Simulation summary

| formula | method | work of separation W_sep [J m-2] | work of adhesion Wad (at most 2γ_metal) [J m-2] | wetting angle [°] | interlayer distance at the interface [angstrom] |
|---|---|---|---|---|---|
| Mo₂C(110)–Mo(110) interface | r2SCAN+rVV10 | 4.59 | 4.59 | 69 | 1.93 |